Simulation summary

| Compound | System | Method | Remark | Result |
|---|---|---|---|---|
| adsorbed CH₂ on Rh(111) with preadsorbed CH₃ at 6.0 per nm² | 1.01 nm² surface supercell | r2SCAN+rVV10//rev-vdW-DF2 | the same calculation in rev-vdW-DF2 missed its lab check on clean surfaces; the search may have missed a lower arrangement of the layer; the slab's lower magnetic state isn't used | formation energy relative to CH₄(g) and H₂(g) 0.85 eV; adsorption energy relative to that on the clean surface (positive = destabilized) 0.23 eV |
| Al₀.₈₃Sc₀.₁₇N, layered hexagonal, buckling suppressed by constraint, Lu dopant on 4.17% of cation sites | no applied stress, one SQS realization with cell contents Al₃₈Sc₈Lu₂N₄₈ | HSE06 on r2SCAN+rVV10 geometries | not checked against measurements | ΔE vs. wurtzite (B4) 147.6 meV per formula unit |
| corundum (aluminum(III) oxide) | substitutional sulfur impurity at the oxygen site, spin magnetic moments of 0 and 1 μB in charge states +2 and +1, respectively | HISS | one charge is never the lowest (negative U); a lower electronic state was found; one vibration describes it poorly; such barriers missed their lab check, and real ones can be far lower | classical electron capture barrier at charge +2 from the configuration coordinate diagram 2.28 eV; electron capture barrier from Marcus theory (initial charge state +2) 1.04 eV; classical h⁺ capture barrier (CCD curve crossing, q_initial = +1) 0.04 eV; Marcus barrier for valence-band hole capture by the +1 charge state 0.05 eV |
| Si adatom on the Si/Ti-terminated (130) surface of C49 TiSi₂ | most stable termination, unreconstructed | DFT (PBEsol) | the same calculation in r2SCAN missed its lab check on pure metals' adatoms; this ideal face wouldn't be stable in equilibrium | migration barrier parallel to [001] 0.18 eV |
| reaction MoO2I2(g) + 2 H2(g) → Mo(s) + I2(g) + 2 H2O(g) | - | RPBE//rev-vdW-DF2 | this method missed its lab check, putting depositions too far uphill | reaction energy (electronic) 0.90 eV; reaction Gibbs energy at 200 °C with all gaseous species at partial pressures of 1 bar 1.18 eV; reaction Gibbs energy at 300 °C with all gaseous species at partial pressures of 1 bar 1.17 eV; reaction Gibbs energy at 400 °C with all gaseous species at partial pressures of 1 bar 1.16 eV |
| COH* → CO* + H* on N/Ti-terminated TiN(100) | - | optB88-vdW//rev-vdW-DF2 | the same calculation in rev-vdW-DF2 missed its lab check | reaction barrier measured from the adsorbed reactant 0.83 eV |
| the gas-phase dissociation RuH2Cl⁻ → RuH2 + Cl⁻ | - | ωB97M-V//ωB97X-D3(BJ) | not checked against measurements | energy of dissociation at 0 K 2.20 eV |
| gas-phase reaction Mo2O4Br4 → 2 MoO2Br2 | - | CCSD(T)//PBE0-D3(BJ) | not checked against measurements | ΔH_diss(298 K) 28.1 kJ mol⁻¹ |